Calculations on a neutral Pt antisite on the Ir site (PtIr) in Ir<sub>2</sub>RhPt [P4/mmm] (32-atom supercell, referenced to the pure elements) with WC (remark: doubtful: it includes the strain energy of another functional's geometry) yield a formation energy E<sub>f</sub> of -0.13 eV.

With rev-vdW-DF2, we obtain for the neutral Nb vacancy (VNb) in Zr<sub>3</sub>NbCu<sub>2</sub> [P4/mmm] (24-atom supercell, referenced to the pure elements) (remark: doubtful: it includes the strain energy of another functional's geometry) a formation energy E<sub>f</sub> of 1.50 eV.

With PBEsol, we obtain for a neutral Ga antisite on the P site (GaP) (next to 2 Ga and 2 In) in In<sub>5</sub>GaP<sub>2</sub>Sb<sub>4</sub> [Pmm2] (24-atom supercell, referenced to the pure elements) a formation energy E<sub>f</sub> of 1.02 eV.

Calculations on the neutral In vacancy (VIn) (site 1 of 4) in In<sub>4</sub>Ga<sub>3</sub>AlP<sub>8</sub> [Pm] (32-atom supercell, referenced to the pure elements) with PBEsol (remark: doubtful) yield a formation energy E<sub>f</sub> of 3.74 eV.

With r2SCAN, we obtain for a neutral In antisite on the Nb site (InNb) in In<sub>2</sub>TaNbN<sub>4</sub> [P-6m2] (32-atom supercell, referenced to the pure elements) a formation energy E<sub>f</sub> of 4.86 eV.

With PBEsol, we obtain for a neutral As vacancy (site 3 of 4) in In7GaP2As6 [Pmm2] (32-atom cell, from the pure elements) a formation energy E<sub>f</sub> of 2.38 eV.

With r2SCAN+D4, we obtain for the neutral Na vacancy (VNa) in Na<sub>2</sub>AgCl<sub>3</sub> [I4/mmm] (30-atom supercell, referenced to the pure elements) (remark: doubtful: it includes the strain energy of another functional's geometry) a formation energy E<sub>f</sub> of 4.03 eV.

Calculations on the neutral Cd vacancy (VCd) in Cd<sub>2</sub>Zn<sub>2</sub>SSe<sub>3</sub> [Amm2] (32-atom supercell, referenced to the pure elements) with r2SCAN yield a formation energy E<sub>f</sub> of 3.70 eV.

With BEEF-vdW, we obtain for a neutral Pt vacancy (site 3 of 3) in Fe6Pt5Ni [Immm] (36-atom cell, from the pure elements) (remark: doubtful: it includes the strain energy of another functional's geometry) a formation energy E<sub>f</sub> of 1.76 eV.

With PBEsol, we obtain for the neutral Si vacancy (VSi) (site 2 of 3) in Sr<sub>2</sub>Mg<sub>5</sub>Si<sub>3</sub> [P4mm] (30-atom supercell, referenced to the pure elements) a formation energy E<sub>f</sub> of 1.32 eV.

Calculations on the neutral Pt vacancy (VPt) in ScTi<sub>2</sub>PtN [I4/mcm] (30-atom supercell, referenced to the pure elements) with PBEsol yield a formation energy E<sub>f</sub> of 4.20 eV.

With r2SCAN+D3(BJ)-ATM+SOC, we obtain for the neutral Y vacancy (VY) in La<sub>5</sub>Y<sub>3</sub>S<sub>8</sub> [R-3m] (32-atom supercell, referenced to the pure elements) (remark: doubtful: it includes the strain energy of another functional's geometry) a formation energy E<sub>f</sub> of 2.19 eV.